* AgAlPbO4 (I-4): MACE-MPA-0 (machine-learned potential) elastic constant C44 16.16 GPa, Poisson's ratio (Hill average) 0.347, longitudinal speed of sound in a polycrystal 3.201 km/s, transverse speed of sound in a polycrystal 1.549 km/s, elastic Debye temperature 200.2 K
* Ta-V compound Ta8V (I4/mmm): r²SCAN density of states within about 0.2 eV of the Fermi level 1.317 states/eV per atom
* C6H2Br4 (P21/c): HSE06+D3(BJ) calculated band gap 4.5 eV
* ordered InP0.2As0.8 (Imm2), under biaxial strain of +1.5% in the (100) plane: PBEsol energy relative to the unstrained cell 3.844 meV/atom, mean in-plane stress, positive in tension 1.661 GPa